Within r²SCAN+rVV10, HCl/a-HfO2 at 1.7 HCl adsorbed per nm², with 6.7 OH per nm² before adsorption (1.20 nm² cell) (remark: from a provisional projection; one patch of a glass that a learned potential made) is found to have a mean ICOHP for Cl-Hf pairs where the added Cl binds to 1 Hf of -3.93 eV and an ICOBI bond index of the Cl–Hf bonds, averaged over added Cl with Hf coordination number 1 of 0.60.